We ran r2SCAN on MgIn3 (1 1 0) in Pm-3m, cubic (terminated by a half-occupied layer of In over MgIn) and found that its vertical relaxation of surface indium (negative towards the centre of the slab) is -0.19 angstrom.

We ran r2SCAN on the (112) surface of Tb3Pd7P4 in C2/m (ending in PdP over P) and found that its vertical relaxation of surface palladium (negative towards the centre of the slab) is -0.22 angstrom and its vertical relaxation of surface phosphorus (negative towards the centre of the slab) is -0.09 angstrom.

We ran r2SCAN+rVV10 on the (100) surface of Cd7ZnTe8 in F-43m (ending in half a plane of Cd over 4 Te) and found that its vertical relaxation of surface cadmium (negative towards the centre of the slab) is -1.49 angstrom.

We ran r2SCAN on HfZrO4 (1 1 1) in P-1, triclinic (terminated by O over O and O) and found that its vertical relaxation of surface oxygen (negative towards the centre of the slab) is 0.00 angstrom.

We ran r2SCAN on rock-salt PrO (1 1 1) (terminated by a half-occupied layer of Pr over O) and found that its vertical relaxation of surface praseodymium (negative towards the centre of the slab) is -0.20 angstrom.

We ran r2SCAN on SrMgPt (1 0 0) in Pnma, orthorhombic (terminated by Sr over Mg) and found that its vertical relaxation of surface strontium (negative towards the centre of the slab) is -0.11 angstrom.

We ran r2SCAN+rVV10 on Sr5TeSe4 (0 0 1) in I4/m, tetragonal (terminated by Sr5TeSe4 over Sr5TeSe4) and found that its vertical relaxation of surface tellurium (negative towards the centre of the slab) is 0.25 angstrom and its vertical relaxation of surface selenium (negative towards the centre of the slab) is -0.03 angstrom.

When Ca4(CN2)N2 (1 0 1) in Pnma, orthorhombic (terminated by Ca over N, N (out of CN), Ca, C (out of CN) and N) is calculated with r2SCAN, the vertical relaxation of surface calcium (negative towards the centre of the slab) is 0.01 angstrom.

We ran r2SCAN+rVV10 on the (011) surface of Ba4Fe3Se10 in P21/c (ending in Se over Ba and Se) and found that its vertical relaxation of surface selenium (negative towards the centre of the slab) is -0.11 angstrom.

We ran r2SCAN on the (100) surface of Sc3IrC4 in Immm (ending in Sc3IrC4 over Sc3IrC4) and found that its vertical relaxation of surface scandium (negative towards the centre of the slab) is -0.04 angstrom, its vertical relaxation of surface iridium (negative towards the centre of the slab) is -0.16 angstrom and its vertical relaxation of surface carbon (negative towards the centre of the slab) is -0.15 angstrom.

When LaPdSiN (0 0 1) in P4/nmm, tetragonal (terminated by N over La) is calculated with r2SCAN, the vertical relaxation of surface nitrogen (negative towards the centre of the slab) is -0.02 angstrom.

We ran r2SCAN on the (1 1 0) facet of AgSnO(PO4) in C2/c, monoclinic (terminated by Ag over O and OP) and found that its vertical relaxation of surface silver (negative towards the centre of the slab) is -0.31 angstrom.

When BaPd5 (10-11) in P6/mmm, hexagonal (terminated by a half-occupied layer of Pd over Pd and BaPd2) is calculated with r2SCAN, the vertical relaxation of surface palladium (negative towards the centre of the slab) is -0.10 angstrom.

When the (10-10) surface of Ru5Pt in P-62m (ending in half a plane of RuPt over 2 Ru) is calculated with r2SCAN, the vertical relaxation of surface ruthenium (negative towards the centre of the slab) is -0.19 angstrom and the vertical relaxation of surface platinum (negative towards the centre of the slab) is -0.10 angstrom.

We ran r2SCAN+rVV10 on SnTe2 (1 0 0) in Pbca, orthorhombic (terminated by Te over Sn) and found that its vertical relaxation of surface tellurium (negative towards the centre of the slab) is -0.04 angstrom.

When MnTe2 (1 1 0) in Pnnm, orthorhombic (terminated by Te over Te and 2 Mn) is calculated with r2SCAN, the vertical relaxation of surface tellurium (negative towards the centre of the slab) is -0.22 angstrom.

We ran r2SCAN on La2RuRh3P4 (1 1 2) in P-4m2, tetragonal (terminated by Rh over P) and found that its vertical relaxation of surface rhodium (negative towards the centre of the slab) is -0.17 angstrom.

We ran r2SCAN on BeGeAsP (0 0 1) in I212121, orthorhombic (terminated by a half-occupied layer of As over BeGe) and found that its vertical relaxation of surface arsenic (negative towards the centre of the slab) is 0.04 angstrom.

When Mg3Ir3Si8 (1 1 0) in F-43m, cubic (terminated by MgSi2 over 2 Ir and 4 Si) is calculated with r2SCAN, the vertical relaxation of surface silicon (negative towards the centre of the slab) is -0.03 angstrom and the vertical relaxation of surface magnesium (negative towards the centre of the slab) is -0.11 angstrom.

When Mg2Ga5 (1 1 0) in I4/mmm, tetragonal (terminated by Mg over 4 Ga) is calculated with r2SCAN, the vertical relaxation of surface magnesium (negative towards the centre of the slab) is 0.03 angstrom.

We ran r2SCAN on the (112) surface of CdZnS2 in P-4m2 (ending in S over CdZn) and found that its vertical relaxation of surface sulfur (negative towards the centre of the slab) is 0.11 angstrom.

When Pb3O4 (1 1 0) in P42/mbc, tetragonal (terminated by Pb over O) is calculated with r2SCAN, the vertical relaxation of surface lead (negative towards the centre of the slab) is -0.40 angstrom.

We ran r2SCAN on Hf4NiP (1 0 0) in P4/mcc, tetragonal (terminated by a half-occupied layer of P over Hf) and found that its vertical relaxation of surface phosphorus (negative towards the centre of the slab) is -0.26 angstrom.

We ran r2SCAN+U+rVV10 on the (10-10) surface of CsNiBr3 in P63/mmc (ending in Cs over Br) and found that its vertical relaxation of surface cesium (negative towards the centre of the slab) is -0.23 angstrom.